{"formula": "3C-carborundum", "case": "Be dopant on a Si site (Be_Si), 3C polytype, charge 0, spin 1, about C2v symmetry, nucleus: Si with 4 C at 1.87 to 1.90 Å, 1.87 Å from the atom with the most spin, mean of 2 alike", "xc": "DFT-HSE06", "remark": "the isotropic part lacks core polarization", "isotropic hyperfine interaction with the ²⁹Si nucleus [MHz]": 11.3, "axial spin-dipolar term b of the ²⁹Si A-tensor (A∥ = a_iso + 2b) [MHz]": -0.76}
{"formula": "α-aluminum(III) oxide", "case": "La dopant on an Al site (La_Al), net magnetization 2 μB (q = +2), 1 μB (q = +1)", "xc": "DFT-HSE06", "total mass-weighted distortion ΔQ (+2/+1) [amu^½ Å]": 1.87, "ΔR_max between charge states +2 and +1 [Å]": 0.18}